{"compound": "Sr3FeN3", "space_group": "Cmcm", "method": "r²SCAN", "rms atomic displacement of strontium per Cartesian direction at 298 K [Å]": 0.089, "rms atomic displacement of iron per Cartesian direction at 298 K [Å]": 0.077, "rms atomic displacement of nitrogen per Cartesian direction at 298 K [Å]": 0.097}
{"compound": "NaBa3TaO6", "space_group": "R-3c", "system": "La substitutional on Ba, growth conditions most conducive to defect formation", "method": "r2SCAN with HSE06 band edges", "remark": "further charges may be stable", "formation energy ΔEf with the Fermi level at the center of the bandgap [eV]": -0.94}